Simulation summary

InGaPSb (space group Pmm2) by PET-OMAD-S (machine-learned potential) => Debye temperature derived from elastic moduli 245.2 K
ZnGeN2 (zinc germanium nitride) (space group R-3m, no. 166) by PBEsol => Debye temperature derived from elastic moduli 585.6 K
InGaAlN3 (space group Cm, no. 8) by MACE-MPA-0 (machine-learned potential) => Debye temperature derived from elastic moduli 557.6 K
Ag3Cl2Br (space group I4/mmm) by PBE => Debye temperature derived from elastic moduli 128.1 K
infinite-layer SrCuO2 (space group P4/mmm, no. 123) by PBE => Debye temperature derived from elastic moduli 477.1 K
ordered Sn0.375Si0.625 (space group C2/c, no. 15) by GFN1-xTB (tight binding) => Debye temperature derived from elastic moduli 310.2 K
Sc2InN3 (space group Immm, no. 71) by PBE => Debye temperature derived from elastic moduli 655.7 K
InGaAl2O6 (space group P-3m1, no. 164) by PBEsol => Debye temperature derived from elastic moduli 633.9 K